Calculations on one impact of a neutral 25 eV Kr atom on bare α-quartz SiO$_2$(0001) with surface bonds closed into ≡Si–O–Si≡ bridges (incident along the normal, aimed at a point 0.1 Å from the highest Si atom, on a line that passes 1.57 Å from O at the top and 1.51 Å from O 0.1 Å below the top, slab at 0 K, depths below the host's highest atom, negative above it) with r²SCAN molecular dynamics (remark: one trajectory, not a mean) yield a depth coordinate of the projectile at time 1.3 fs of -3.25 Å, a depth coordinate of the projectile at time 9.8 fs of -2.60 Å, a depth coordinate of the projectile at time 18.4 fs of -1.96 Å, a depth coordinate of the projectile at time 29.1 fs of -1.24 Å, a depth coordinate of the projectile at time 35 fs of -0.95 Å and a depth coordinate of the projectile at time 64.9 fs of -0.74 Å. Calculations on one impact of a neutral 50 eV Ar atom on molybdenum (110) with 0.5 monolayer of adsorbed oxygen in threefold hollow sites, forming a (2×1) superstructure (incident at 30° from the normal, on a line that passes 0.18 Å from Mo at the top and 1.82 Å from O 1.1 Å above the top, slab at 0 K, depths below the host's highest atom, negative above it) with r²SCAN molecular dynamics (remark: one trajectory, not a mean) yield a depth coordinate of the projectile at time 24.7 fs of -1.14 Å, a depth coordinate of the projectile at time 35.4 fs of -1.54 Å, a depth coordinate of the projectile at time 45.3 fs of -2.19 Å, a depth coordinate of the projectile at time 54 fs of -2.78 Å, a depth coordinate of the projectile at time 62.6 fs of -3.37 Å and a depth coordinate of the projectile at time 71.2 fs of -3.96 Å. Calculations on one impact of a neutral 25 eV Ar atom on hydroxylated monoclinic HfO2(-111), with 2.3 terminal OH and 2.3 bridging OH per nm² (incident along the normal, on a line that passes 0.89 Å from O 1.8 Å below the top and 1.97 Å from O 1.3 Å below the top, slab at 0 K, depths below the host's highest atom, negative above it) with r²SCAN molecular dynamics (remark: one trajectory, not a mean) yield a depth coordinate of the projectile at time 1.2 fs of -2.23 Å, a depth coordinate of the projectile at time 7.1 fs of -1.58 Å, a depth coordinate of the projectile at time 13 fs of -0.93 Å, a depth coordinate of the projectile at time 18.9 fs of -0.28 Å, a depth coordinate of the projectile at time 26.3 fs of 0.44 Å and a depth coordinate of the projectile at time 33.4 fs of 0.90 Å. With r²SCAN molecular dynamics, we obtain for one impact of a neutral 15 eV He atom on clean W(100) (incidence ⊥ surface, two top-layer W atoms 1.86 and 1.91 Å off the incident axis, slab T = 0 K, depth from the top host atom (+ below, − above)) (remark: one trajectory, not a mean) a depth coordinate of the projectile at time 16.6 fs of 0.86 Å, a depth coordinate of the projectile at time 20.2 fs of 1.20 Å, a depth coordinate of the projectile at time 23 fs of 1.39 Å, a depth coordinate of the projectile at time 51.5 fs of 1.05 Å, a depth coordinate of the projectile at time 115.7 fs of 1.92 Å and a depth coordinate of the projectile at time 178.3 fs of 2.20 Å.